Simulation summary

SCAN run on ZrNi2 (space group Fd-3m) finished: electronic density of states near the Fermi level (within about 0.4 eV) = 0.877 states/eV per atom
PBE run on Nb1 Ta3 (space group Fm-3m, #225) finished: electronic density of states near the Fermi level (within about 0.4 eV) = 1.349 states/eV per atom, highest Gamma-point phonon wavenumber of the calculated cell = 183.1 cm^-1, mixing energy relative to Nb and Ta in the Im-3m structure = 0.503 meV/atom
optB88-vdW run on TaWTe4 (space group P-6m2), Sb substituting for Te (next to 3 Ta), 6.25% Sb (remark: doubtful: the average over energy may be far from the value at the Fermi level itself, and can even change the other way) finished: electronic density of states near the Fermi level (within about 0.4 eV) = 0.471 states/eV per atom
PBE run on N2 Nb1 Ta1 (space group Pm, #6), V_{Nb}× (site 2 of 3), 24-atom host supercell finished: electronic density of states near the Fermi level (within about 0.4 eV) = 0.296 states/eV per atom
TPSS run on Hf2CN (space group R-3m), neutral C-on-N antisite, 28-atom cell finished: electronic density of states near the Fermi level (within about 0.4 eV) = 0.218 states/eV per atom
PBE run on Al5 Cu1 W2 (space group Cmmm, #65), Li_{Cu}, +1.6% biaxial strain in the (110) plane, 1/4 doping finished: electronic density of states near the Fermi level (within about 0.4 eV) = 0.191 states/eV per atom
AM05 run on Ag6 In1 Sn1 (space group P4/mmm, #123) finished: electronic density of states near the Fermi level (within about 0.4 eV) = 0.308 states/eV per atom
PBE+D3(BJ) run on 1T-platinum diselenide (space group P-3m1, #164), S_{Se}, sublattice concentration 1/18 finished: electronic density of states near the Fermi level (within about 0.4 eV) = 0.256 states/eV per atom
GFN1-xTB (tight binding) run on C1 Si7 (space group P-4m2, #115), N_{C}, sublattice concentration 1/4 finished: electronic density of states near the Fermi level (within about 0.4 eV) = 0.119 states/eV per atom
PBEsol+D3(BJ) run on AgBiO3 (space group R-3) finished: electronic density of states near the Fermi level (within about 0.4 eV) = 0.668 states/eV per atom
PBEsol run on C1 Ge7 (space group Cm, #8) finished: electronic density of states near the Fermi level (within about 0.4 eV) = 0.104 states/eV per atom
PBEsol run on Al4 Ir2 Ni1 Ru1 (space group Pmmm, #47) finished: electronic density of states near the Fermi level (within about 0.4 eV) = 0.250 states/eV per atom, Voigt–Reuss–Hill shear modulus = 122.4 GPa, E_VRH = 310.0 GPa, highest Gamma-point phonon wavenumber of the calculated cell = 447.9 cm^-1, Hill-averaged Poisson ratio = 0.266, longitudinal wave velocity of the polycrystalline aggregate = 6.055 km s⁻¹